Compound & Space group & Theory & Result \\
\hline
GdAuOSe & Cmme & DFT (r2SCAN) & distance to the convex hull 41 meV per atom; cohesive energy 5.28 eV per atom; theoretical density 9.73 g/cm³; ΔH$_f$ (incl. SOC) -2.070 eV per atom \\
IrFeSr$_4$O$_8$ & No. 65 & r2SCAN+U & nearest-neighbour bond length d(Ir–O) 1.94 Å; nearest-neighbour bond length d(Fe–O) 1.99 Å; nearest-neighbour bond length d(Sr–O) 2.43 Å \\
Pu$_2$NiBaS$_4$ & No. 63 & DFT (r2SCAN) & C11 126 GPa; C12 50.3 GPa; C13 29.9 GPa; C22 106 GPa; C23 48.6 GPa; C33 121 GPa \\
Ni$_7$Ge$_8$ & No. 10 & DFT (r2SCAN) & ε$_2$^inter(0.5 eV) 65; ε$_2$^inter(0.75 eV) 48; ε$_2$^inter(1 eV) 35; ε$_2$^inter(1.25 eV) 28; ε$_2$^inter(1.5 eV) 27; ε$_2$^inter(2 eV) 22 \\
La2Co2Al & Cmmm & DFT (r2SCAN) & ħω_p 2.85 eV; square root of the mean-square Fermi velocity 3.76 ×10⁵ m/s; product of resistivity and mean free path 23.8 ×10⁻¹⁶ Ω m²; minimum plasma energy ħω_p 2.19 eV; Drude plasma energy (maximum over directions) 3.17 eV; ρ × λ (best axis) 19.7 ×10⁻¹⁶ Ω m² \\
kyanite-type Al$_2$GeO$_5$ & No. 2 & DFT (r2SCAN) & slope of E$_g$ versus pressure 41.2 meV/GPa; calculated band gap volume deformation potential -7.23 eV; calculated hydrostatic deformation potential of the lowest direct gap (dE/d ln V) -6.94 eV; bulk modulus 175 GPa \\
Ag$_2$BaO$_4$ & No. 88 & hybrid DFT (HSE06) & calculated smallest direct gap 2.51 eV; bandgap calculated with spin–orbit coupling (SOC) 2.46 eV \\
TiTa2Mn3 & P4/mmm & DFT (r2SCAN) & ε$_2$^inter(0.5 eV) 30; ε$_2$^inter(0.75 eV) 18; ε$_2$^inter(1 eV) 13; ε$_2$^inter(1.25 eV) 14; ε$_2$^inter(1.5 eV) 20; ε$_2$^inter(2 eV) 29 \\
TiPdAg2 & P4mm & DFT (r2SCAN) & principal component of the electric field gradient at the titanium site 1.72 ×10²¹ V/m²; EFG asymmetry parameter η at the Ti site 0.00; Ti quadrupolar coupling magnitude 10.3 MHz; highest Ti NQR frequency 2.21 MHz; principal component of the electric field gradient at the palladium site 0.69 ×10²¹ V/m²; EFG asymmetry parameter η at the Pd site 0.00 \\
Sn$_2$Pd$_4$MgLa & No. 166 & DFT (r2SCAN) & ε$_2$^inter(3 eV) 7.6; ε$_2$^inter(5 eV) 6.8 \\
FeSi$_3$ & No. 11 & DFT (r2SCAN) & number of 3d electrons per iron atom in filled states 7.2; Fe 3d-band center vs. E$_F$ (occupied states) -2.63 eV; number of 3p electrons per silicon atom in filled states 2.7; Si 3p-band center vs. E$_F$ (occupied states) -4.82 eV \\
C$_{10}$H$_{18}$N$_2$S$_2$ & No. 15 & r2SCAN+rVV10 & nearest-neighbour bond length d(C–H) 1.09 Å; nearest-neighbour bond length d(C–N) 1.33 Å; nearest-neighbour bond length d(C–S) 1.67 Å \\
W$_3$Ti$_2$Si$_4$ & No. 14 & DFT (r2SCAN) & real permittivity ε′ at 633 nm -2.1; imaginary part of the relative permittivity at 633 nm 15 \\
BaMg$_3$C$_4$O$_{12}$ & No. 155 & DFT (r2SCAN) & principal component of the electric field gradient at the barium site -11.1 ×10²¹ V/m²; EFG asymmetry parameter η at the Ba site 0.00; Ba quadrupolar coupling magnitude 63.5 MHz; highest Ba NQR frequency 31.7 MHz; principal component of the electric field gradient at the magnesium site 0.55 ×10²¹ V/m²; EFG asymmetry parameter η at the Mg site 0.36 \\
CeSrO$_2$Br & No. 36 & r2SCAN+U & principal component of the electric field gradient at the strontium site 8.71 ×10²¹ V/m²; EFG asymmetry parameter η at the Sr site 0.12; Sr quadrupolar coupling magnitude 64.2 MHz; highest Sr NQR frequency 10.7 MHz; principal component of the electric field gradient at the oxygen site 0.91 ×10²¹ V/m²; EFG asymmetry parameter η at the O site 0.27 \\
SrOsF6 & P-1 & DFT (r2SCAN) & formation enthalpy -2.79 eV per atom \\
Pt$_6$PdLi & No. 225 & DFT (r2SCAN) & cell volume per atom 14.7 Å^3/atom \\
Ti$_2$FrBr$_7$ & No. 11 & r2SCAN+U+rVV10 & average electron effective mass 18.00 m_e \\
Li$_6$NaRbSi$_2$O$_8$ & No. 12 & DFT (r2SCAN) & number of 4p electrons per rubidium atom in filled states 5.9; band center ε_4p − E$_{VBM}$ of occupied Rb states -9.34 eV; number of 3p electrons per silicon atom in filled states 0.9; band center ε_3p − E$_{VBM}$ of occupied Si states -3.46 eV; number of 2p electrons per oxygen atom in filled states 5.3; band center ε_2p − E$_{VBM}$ of occupied O states -1.85 eV \\
HfTaSi2As2 & P4mm & DFT (r2SCAN) & principal component of the electric field gradient at the hafnium site -1.16 ×10²¹ V/m²; EFG asymmetry parameter η at the Hf site 0.00; Hf quadrupolar coupling magnitude 94.4 MHz; highest Hf NQR frequency 20.2 MHz; principal component of the electric field gradient at the tantalum site -12.6 ×10²¹ V/m²; EFG asymmetry parameter η at the Ta site 0.00 \\
PdFe$_4$Ta & No. 216 & DFT (r2SCAN) & cell volume per atom 13.1 Å^3/atom \\
LaIrSe3 & Pnma & DFT (r2SCAN) & energy separation ΔE to the next valence band 0.00 eV \\
C$_4$H$_6$ClCuN$_{10}$ & No. 13 & hybrid DFT (HSE06) & calculated smallest direct gap 1.40 eV; bandgap calculated with spin–orbit coupling (SOC) 1.40 eV \\
NbTi$_2$Si & No. 63 & DFT (r2SCAN) & bulk modulus B 157 GPa \\